crystal  space group  system  functional  isotropic ¹³C hyperfine coupling a [MHz]  axial ¹³C hyperfine coupling b (A∥ = a + 2b) [MHz]  net spin on the atom (in its Voronoi cell) [electrons]
4H-CSi  P6_3mc  carbon–silicon defect pair (CSi–SiC), 4H polytype, charge +1, spin 1/2, on the hexagonal site of C and the quasi-cubic site of Si, about Cs symmetry, nucleus: C with 4 Si at 1.85 to 1.90 Å, 3.2 Å from the atom with the most spin, mean of 2 alike  DD-PBE0 on HSE06 geometries  4.16  3.05  0.026
cubic diamond (C)  -  germanium–carbon defect pair (Ge_C–C_i), charge +1, spin 1/2, about C1 symmetry, nucleus: C with 4 C at 1.52 to 1.56 Å, 2.28 Å from the atom with the most spin  DD-PBE0 on HSE06 geometries  22.3  2.53  0.018